optPBE-vdW gives a neutral In interstitial in In2Ga2BAs5 (space group Cm) (50-atom cell) (remark: doubtful: the moment doesn't fit the electron count, so bands are partly filled on this k-mesh) a net magnetic moment of the simulation cell (spin only) of 0.825 μB and a highest spin magnetic moment among all atomic sites of 0.097 μB.
DFT-HSE06 gives the S_P defect (site 3 of 4) in InAl6P4As3 (space group R3m) (1 out of 12) (remark: doubtful) a net magnetic moment of the simulation cell (spin only) of 0.500 μB and a highest spin magnetic moment among all atomic sites of 0.016 μB.
DFT-PBEsol gives the neutral Va_Ca defect in CaAl2S2Se2 (space group Cccm) (56-atom supercell) (remark: doubtful) a net magnetic moment of the simulation cell (spin only) of 0.451 μB and a highest spin magnetic moment among all atomic sites of 0.028 μB.
DFT-PBEsol gives the C_N defect (site 2 of 8) in ordered In0.125Al0.875N (space group Pm) (1 out of 16) (remark: doubtful: the moment doesn't fit the electron count, so bands are partly filled on this k-mesh) a net magnetic moment of the simulation cell (spin only) of 0.500 μB and a highest spin magnetic moment among all atomic sites of 0.240 μB.
DFT-PBEsol predicts that a neutral Ag-on-Sb antisite in RbNaAgSb (space group P21/m) (32-atom cell) (remark: doubtful) has a net magnetic moment of the simulation cell (spin only) of 0.198 μB and a highest spin magnetic moment among all atomic sites of 0.008 μB.
N12 gives the P_O defect (site 3 of 3) in copper titanate (CuTiO3) (space group P-1) (1 out of 18) a net magnetic moment of the simulation cell (spin only) of 1 μB and a highest spin magnetic moment among all atomic sites of 0.285 μB.
r²SCAN+D3(BJ)-ATM gives P substituting for S in HgZnC4N4S4 (space group P1) (1 in 8) (remark: doubtful: the cell isn't fully relaxed) a net magnetic moment of the simulation cell (spin only) of 1 μB and a highest spin magnetic moment among all atomic sites of 0.226 μB.
DFT-HSE06 predicts that the Al_Fe defect (15-fold site) in xifengite (Fe5Si3) (1 out of 20) (remark: doubtful) has a net magnetic moment of the simulation cell (spin only) of 40.64 μB.
DFT (LDA) predicts that the Zn_Ga defect in a sheet of GaBNP (1 out of 8) (remark: doubtful: the moment doesn't fit the electron count, so bands are partly filled on this k-mesh) has a net magnetic moment of the simulation cell (spin only) of 0.697 μB and a highest spin magnetic moment among all atomic sites of 0.338 μB.
DFT-PBEsol gives the neutral Va_S defect in CsFeS2O8 (space group P-3) (36-atom supercell) (remark: not the ground state; doubtful: two programs disagree under PBEsol) a net magnetic moment of the simulation cell (spin only) of 15 μB.
DFT-PBEsol predicts that B substituting for Zn (site 2 of 3) in Zn3S2Se (space group P21) (1 in 12) (remark: doubtful) has a net magnetic moment of the simulation cell (spin only) of 0.216 μB and a highest spin magnetic moment among all atomic sites of 0.036 μB.
DFT-r2SCAN predicts that the Mo_Pt defect in platinum(II) sulfide (PtS) (space group P4_2/mmc) (with 12.5% molybdenum) (remark: doubtful: the moment doesn't fit the electron count, so bands are partly filled on this k-mesh) has a net magnetic moment of the simulation cell (spin only) of 3.875 μB and a highest spin magnetic moment among all atomic sites of 2.565 μB.
DFT (LDA) gives a neutral Al vacancy (site 4 of 5) in GaAl5P2As4 (space group P3m1) (48-atom cell) (remark: doubtful: the moment doesn't fit the electron count, so bands are partly filled on this k-mesh) a net magnetic moment of the simulation cell (spin only) of 1.178 μB and a highest spin magnetic moment among all atomic sites of 0.463 μB.
DFT-r2SCAN predicts that the Ag_Sr defect (site 2 of 2) in alpha-strontium metasilicate (space group C2/c) (1 out of 6) has a net magnetic moment of the simulation cell (spin only) of 1 μB and a highest spin magnetic moment among all atomic sites of 0.488 μB.
DFT-r2SCAN gives the neutral Va_Cl defect in CoCNO2H5Cl2 (space group C2/c) (48-atom supercell) a net magnetic moment of the simulation cell (spin only) of 11 μB and a highest spin magnetic moment among all atomic sites of 2.521 μB.
DFT (LDA) gives the Cl_Se defect in ordered GaSe0.5S0.5 (space group R3m) (1 out of 7) (remark: doubtful) a net magnetic moment of the simulation cell (spin only) of 0.001 μB and a highest spin magnetic moment among all atomic sites of 0.000 μB.
DFT-r2SCAN gives the Bi_Sn defect in barium calcium tin selenide (Ba2CaSnSe4) (space group P2/m) (1 out of 4) a net magnetic moment of the simulation cell (spin only) of 1 μB and a highest spin magnetic moment among all atomic sites of 0.352 μB.
DFT-r2SCAN gives the neutral Va_Zn defect (site 5 of 5) in CdZn5SSe5 (space group P3m1) (36-atom supercell) (remark: doubtful: the moment doesn't fit the electron count, so bands are partly filled on this k-mesh) a net magnetic moment of the simulation cell (spin only) of 0.635 μB and a highest spin magnetic moment among all atomic sites of 0.080 μB.
r²SCAN0 predicts that the neutral Va_H defect in rubidium gallium bismuth hydride (RbGaBiH) (space group P3m1) (36-atom supercell) has a net magnetic moment of the simulation cell (spin only) of 1 μB and a highest spin magnetic moment among all atomic sites of 0.167 μB.
Hartree-Fock gives the neutral Va_Rb defect in rubidium tetracyanoborate (RbBC4N4) (space group I4_1/a) (40-atom supercell) a net magnetic moment of the simulation cell (spin only) of 1 μB and a highest spin magnetic moment among all atomic sites of 0.279 μB.
DFT-PBEsol predicts that the Cd_Na defect in cesium sodium arsenide (CsNa2As) (space group Pmmn) (1 out of 16) (remark: doubtful) has a net magnetic moment of the simulation cell (spin only) of 0.251 μB and a highest spin magnetic moment among all atomic sites of 0.025 μB.
r²SCAN-L gives Zn substituting for Nb in ferroelectric LiNbO3 (space group R3c) (1 in 8) a net magnetic moment of the simulation cell (spin only) of 3 μB and a highest spin magnetic moment among all atomic sites of 0.677 μB.
DFT-HSE06 predicts that the Ge_Si defect (5-fold site) in calcium zirconium iron silicide (CaZrFe4Si4) (space group P4/mmm) (1 out of 16) (remark: doubtful) has a net magnetic moment of the simulation cell (spin only) of 17.76 μB.
N12 gives the neutral P_i defect in Al6PAsSb4 (space group P1) (48-atom supercell) a net magnetic moment of the simulation cell (spin only) of 1 μB and a highest spin magnetic moment among all atomic sites of 0.247 μB.